DFT results

organosilicate glass (SiCOH) with one methyl group to three Si (modelled as Si30C10O55H30), reaction Si-CH3 + H2O → Si-OH + CH4 of one molecule with one Si-CH3 bond, at one 1.83 Å bond picked for a low product, with the attacked Si bonded to 3 O and 1 C, and the leaving C to 3 H and 1 Si at angles of 109°, 112° and 113° to the bond; r2SCAN on r2SCAN+rVV10 geometries (remark: not checked against measurements; the glass is a bond-switching model); pre-reactive complex energy relative to the separated reactants (free molecule and empty glass) 0.11 eV